First-principles data

compound	space group	case	functional	remark	result
amorphous In-Ga-Zn oxide (In:Ga:Zn = 3:1:1)	-	In atom (bonded to 5 O; 3.26 Å from the defect) at an O vacancy holding two H (charge 0; as two H on metals; the missing O was bonded to 3 In and 1 Ga; nearest metals Ga at 1.8 Å, In at 2.3 Å, In at 2.7 Å, In at 2.7 Å and In at 3.4 Å)	LAK on r2SCAN geometries	such values missed their lab check, which had only other elements; a learned potential made the glass	quadrupole coupling C_Q of ¹¹⁵In 152 MHz
SiGe (F-43m) at a substitutional Tl doping level of 3.7×10²⁰ cm⁻³ (Ge-site dopant fraction x = 1.56%)	-	ordered-alloy model without spin-orbit coupling, periodic arrangement of neutral dopant atoms, undoped bulk r2SCAN cell dimensions	r2SCAN	the same calculation in HSE06 missed its lab check	optical effective mass of the holes 0.319 m_e; unscreened plasma energy 1.26 eV
monoclinic HfO2	P21/c	interstitial Ta, net spin 1 μB at charge +2 and 0 μB at charge +1	DD-r2SCAN	the host also self-traps holes; such values missed their lab check	emission width at 0 K (hole capture at charge +1) 0.46 eV
(101)-oriented α-cristobalite SiO<sub>2</sub> with a single-silanol surface concentration of 4.9 × 10¹⁴ cm⁻²	-	Al atom (bonded to C, and to O of the surface) of intact adsorbed AlMe, at a coverage of 0.61/nm²	PBEsol ΔSCF on r2SCAN+rVV10 geometries	not checked against measurements	core-level Al 2p3/2 binding-energy shift (relative to Al bonded to C in gaseous AlMe) -2.29 eV
Ir deposition on an Ir(211) substrate by thermal ALD with sequential exposures to Ir(CH<sub>2</sub>CHCH<sub>2</sub>)<sub>3</sub> and then N<sub>2</sub>H<sub>4</sub>	-	doses: 10 Pa for 2 s then 100 Pa for 10 s, with 5 s purges	a mean-field microkinetic model on rev-vdW-DF2 (worse than guessing on published processes)	this model missed its lab check; every site acts as a step edge in the model; the precursor already loosens a ligand as it lands; the model has no sink for the precursor's carbon, so any that stays limits growth; by-products leave only because the model's crowding weakens their binding; self-limited growth, with solid C favoured; growth that counts as self-limited may still rise with the dose	net Ir growth per cycle (200 °C) 0.34 atoms/nm²
interstitial K in amorphous InGaZnO<sub>4</sub>	-	net charge +1, Fermi energy at midgap, cell average over ground-state sites	HSE06 on r2SCAN geometries	not checked against measurements; a learned potential made the glass	solution energy (against a free K atom) -3.41 eV
a single Ru adatom on Ta(110) with Zr in a quarter of its top layer	-	-	PBEsol	not checked against measurements; the added element's arrangement is assumed	hopping diffusion barrier in the easiest direction 1.341 eV
hydrogenated amorphous silicon carbonitride (SiCN:H) with 39% H (modelled as Si36N22C28H54)	-	reaction Si-CH3 + HCl → Si-Cl + CH4 of one molecule with one Si-CH3 bond, at one 1.87 Å bond picked as typical, with the attacked Si bonded to 1 H and 3 C, and the leaving C to 3 H and 1 Si at angles of 105°, 113° and 114° to the bond	r2SCAN+rVV10	the glass is a bond-switching model	zero-point correction to the energy of the molecule beside the bond before it reacts (relative to the free gas and the empty glass) 0.05 eV; zero-point correction to the reaction energy (from the free gas and the empty glass, with the by-product removed to the gas) 0.07 eV
polar Pca2₁ phase of Hf<sub>0.5</sub>Zr<sub>0.5</sub>O<sub>2</sub> with 12.5 cat.% Al and compensating vacancies on 3.12% of O sites	-	(001) thin film under 0% epitaxial strain, equal biaxial, one Hf<sub>14</sub>Zr<sub>14</sub>Al<sub>4</sub>O<sub>62</sub> SQS supercell, single-domain, Cartesian 1 along the longest lattice vector of the polar cell, 3 along +P with fluorite as the zero of polarization	r2SCAN+rVV10	not checked against measurements; a more distorted form of the stress-free polar phase is lower; linear only in small strains	piezoelectric constant e33 -4.89 C/m²; piezoelectric constant e31 -1.63 C/m²; piezoelectric constant e32 -3.51 C/m²; piezoelectric constant e15 0.06 C/m²; piezoelectric constant e24 0.60 C/m²
gas-phase reaction Al(NEtMe)3 + H2O → Al(NEtMe)2(OH) + HNEtMe	-	-	ωB97M(2)//PBE0-D3(BJ)	not checked against measurements; the reactants first form a complex; the barrier from the reactants' complex may be much higher	activation enthalpy at 298 K (one step, from separated reactants) -51.7 kJ/mol
β-Si<sub>3</sub>N<sub>4</sub>(0001) surface terminated with 6.0 NH<sub>2</sub> and 6.0 NH per nm²	-	band of the symmetric C-H stretch of CH3 bonded to Si (2 modes per cell) at the reacting site after the step N-H* + SiMe3Cl → N-SiMe2Cl* + CH4, A<sub>cell</sub> = 1.5 nm²	HSE06-D3(BJ)	the product may have lower forms	mean length of the stretching bonds 1.093 Å
bare (10-10) surface of wurtzite ZnO	-	reaction Zn* + In(CH3)3(g) → [1 In in Zn's place, with 1 CH3 adsorbed]* + Zn(CH3)2(g) at a top Zn atom (originally bonded to 3 O), A = 1.34 nm² per surface cell	rev-vdW-DF2//r2SCAN+rVV10	not checked against measurements	reaction energy of the conversion -0.99 eV
InN(11-20) clean surface	-	reaction Ga (adatom) + In (top layer) → Ga (top layer) + In (adatom) (an adatom's exchange into the top layer), lateral cell area of 1.40 nm²	HSE06-D3(BJ)//r2SCAN+rVV10	not checked against measurements; its electronic state is in doubt	activation barrier (from an intermediate) 1.30 eV; reverse barrier 2.28 eV; overall barrier (largest rise from any state to a later one) 1.30 eV
monoclinic zirconia	#14	C<sub>O</sub>, charge -1, spin 1/2, on the O site with 4 Zr at a mean 2.21 Å, about C1 symmetry, nucleus: Zr with 6 O at 2.07 to 2.32 Å and 1 C at 2.19 Å, 2.19 Å from the atom with the most spin	PBEsol on HSE06 geometries	this charge is never the stable one; the isotropic part lacks core polarization	axial ⁹¹Zr hyperfine coupling b (A∥ = a + 2b) -7.12 MHz
HfZrO4	Pc	F on O's site next to a vacancy of O, polar orthorhombic phase, Hf and Zr in alternate (001) planes, charge 0, spin 1/2, on the O site with 2 Hf and 1 Zr at a mean 2.11 Å and the O site with 2 Hf and 2 Zr at a mean 2.19 Å, about C1 symmetry, nucleus: Zr with 6 O at 2.05 to 2.27 Å, 3.53 Å from the atom with the most spin	r2SCAN on HSE06 geometries	not checked against measurements	quadrupole coupling eQVzz/h of ⁹¹Zr -23.2 MHz
wurtzite AlN with Mg on 12.5% of the cation sites and Hf on 12.5% of the cation sites	-	stress-free, one quasi-random Al36Mg6Hf6N48 cell, single domain	LDA	not checked against measurements	elastic constant C11 328 GPa; elastic constant C12 148 GPa; elastic constant C13 127 GPa; elastic constant C33 230 GPa; elastic constant C44 103 GPa
AlF* on Mo(321)	-	lateral cell area: 1.11 nm²	r2SCAN+rVV10//rev-vdW-DF2	not checked against measurements; lies above a mixture of thinner and denser layers in rev-vdW-DF2	mean adsorption energy per adsorbate (negative if bound) (3.6 per nm²) -3.76 eV; mean adsorption energy per adsorbate (negative if bound) (7.2 per nm²) -3.69 eV; mean adsorption energy per adsorbate (negative if bound) (9.0 per nm²) -3.71 eV; mean adsorption energy per adsorbate (negative if bound) (11.7 per nm²) -3.67 eV
tetragonal (P42/nmc) ZrO2 with Zn on 6.25% of the cation sites and compensating vacancies on 3.12% of the O sites	-	stress-free, one quasi-random Zr30Zn2O62 cell	r2SCAN+rVV10	-	density 5.992 g/cm³; effective polar phonon frequency 226 cm-1
WSi<sub>2</sub> (tungsten disilicide)	#139	anti-site disordering, degree of long-range order η = 0.90, 1 for perfect order, 0 for a random alloy, no lattice vibrations, isotropic average	PBEsol + Kubo-Greenwood	not checked against measurements; the true value may be far higher, owing to localization; the host has few or slow carriers, so it may be off severalfold; spin-orbit coupling, which is left out, would probably raise it	residual resistivity 362 μΩ cm
carbon-doped oxide (SiCOH) with one CH3 per Si (amorphous Si<sub>22</sub>C<sub>22</sub>O<sub>33</sub>H<sub>66</sub> model)	-	reaction Si-O + HF → Si-F + H-O of one molecule with one Si-O bond, a single typical 1.63 Å bond between the attacked Si (bound to 3 O, 1 C) and the leaving O (bound to 2 Si, bond angle 148°)	r2SCAN+rVV10	this method missed its lab check on reaction energies; the glass is a bond-switching model	free energy of reaction (each gas at 1 bar, 25 °C) 0.15 eV; free energy of reaction (each gas at 1 bar, 400 °C) 0.70 eV; free energy of reaction (each gas at 1 bar, 900 °C) 1.41 eV
the reaction P(CH3)2* → PCH3* + CH3* on Cu(111)	-	-	harmonic transition-state theory on rev-vdW-DF2	this method missed its lab check on barriers	log10 of the forward rate constant in s⁻¹ (200 °C) -0.7; log10 of the forward rate constant in s⁻¹ (300 °C) 1.7; log10 of the forward rate constant in s⁻¹ (400 °C) 3.3; log10 of the backward rate constant in s⁻¹ (300 °C, per site at unit coverages) 6.1
amorphous InGaZnO4	-	O atom (neighbours Ga at 1.88 Å (which has 4 O), Zn at 2.02 Å (3 O), Zn at 2.06 Å (5 O), In at 2.34 Å (3 O); 2.62 Å from the defect) at an O vacancy (charge 0; the missing O was bonded to 1 In, 1 Ga and 1 Zn; nearest metals In at 1.6 Å, Ga at 1.6 Å, Zn at 2.7 Å, Zn at 3.1 Å and Ga at 3.4 Å)	LAK ΔSCF on r2SCAN geometries	not checked against measurements; a learned potential made the glass	core-level O 1s binding-energy shift (relative to its element's mean in the defect-free film) 0.32 eV
HfF<sub>4</sub>···HCOOH precursor complex on the gas-phase protolysis pathway to Hf(HCOO)F<sub>3</sub> + HF	-	2S+1 = 1	PW6B95-D3(BJ)//ωB97X-D3(BJ)	not checked against measurements	enthalpy at 298 K relative to the separated reactants -91.9 kJ/mol
the aqueous cleavage of the Si-O bond of Si(OSiH3)(OH)2-OSiH3 (a cluster model of SiO2) by HF with HCl	-	3 further explicit waters, etchant at 1 mol/L, its parts already together, associative path	PBE0-D3(BJ)/SMD//B3LYP-D4	this method missed its lab check; the change with temperature is unreliable	log10 of the Eyring rate per bond in s⁻¹ (80 °C, 1 mol/L of preassociated etchant) 1.6
a-InGaO (In:Ga = 2:1)	-	H atom (neighbours In at 1.88 Å (which has 4 O), In at 1.92 Å (4 O); nearest O at 2.64 and 2.70 Å) at interstitial H (charge -1; as H on metal; nearest metals In at 1.9 Å, In at 1.9 Å, In at 2.8 Å, In at 3.0 Å and In at 3.3 Å)	LAK on r2SCAN geometries	such values missed their lab check, which had only other elements; a learned potential made the glass; usually not the lowest form at this charge; includes a lasting rearrangement of the glass	quadrupole coupling C_Q of ²H 0.072 MHz; field-gradient asymmetry η 0.11
t-phase (P42/nmc) ZrO<sub>2</sub> with Ge dopants on 6.25% of cation sites filling adjacent cation planes in turn, planes normal to c in the polar phase	-	fully relaxed Zr<sub>30</sub>Ge<sub>2</sub>O<sub>64</sub> supercell	r2SCAN+rVV10	this method missed its lab check	mean static permittivity (at fixed strain) 38.3; lowest principal static permittivity (at fixed strain) 19.6; middle principal static permittivity (at fixed strain) 46.3; highest principal static permittivity (at fixed strain) 49.1
fluorine substituting for oxygen in amorphous indium gallium zinc oxide (In:Ga:Zn = 2:1:2)	-	O site with Zn–O = 1.97 Å and In–O = 2.04, 2.09 Å before defect formation, E<sub>F</sub> = E<sub>CBM</sub>, chemical potentials from ½F<sub>2</sub> and ½O<sub>2</sub>	HISS	a learned potential made the glass; not checked against measurements; one site in one model	formation energy (charge +1) -1.15 eV; formation energy (charge -1) 1.38 eV
clean Al(110) surface after uptake of 2.2 Cl atoms/nm²	-	removal of one surface atom as AlCl(g), A = 0.90 nm² per surface cell	RPBE//r2SCAN+rVV10	not checked against measurements; an upper bound	removal energy (at the easiest site found, with any ligands taken from the surface) 1.71 eV
the reaction SiCl3CH3* → SiCl2CH3* + Cl* on Si-terminated TaSi2(10-12)	-	-	harmonic transition-state theory on RPBE//rev-vdW-DF2	-	log10 of the backward rate constant in s⁻¹ (300 °C, per site at unit coverages) 2.2; log10 of the reaction probability per collision from the gas (300 °C) -14.1
gaseous CHBrI⁺	-	cation of: bromoiodomethyl radical	ωB97M-V//ωB97X-D3(BJ)	-	ground-state spin multiplicity 1
rutile TiO2 with 2 Al for Ti and 1 O vacancy in 8 formula units	-	lowest arrangement found, (100) film at -1% biaxial strain, space group P1, the ideal rutile cell's axes, single domain at 0 K and fixed strain	r2SCAN+rVV10 with PBEsol's Born charges and ε∞	this method missed its lab check; undoped rutile TiO2 comes out much too soft	permittivity between fields of ±1 MV/cm (normal to the film) 30.6; polarization induced by 1 MV/cm (normal to the film, in the stiffer sense) 2.52 μC/cm²; energy density stored at 1 MV/cm (normal to the film, in the stiffer sense) 1.24 J/cm³
(110)-oriented MgF<sub>2</sub> surface	-	reaction Mg* + 2 F* + H2(g) → Mg vacancy + MgHF(g) + HF(g) at a top Mg atom (originally bonded to 5 F), A = 1.58 nm² per surface cell	rev-vdW-DF2//r2SCAN+rVV10	r2SCAN+rVV10 missed its lab check on which materials etch	overall reaction energy per atom removed 7.02 eV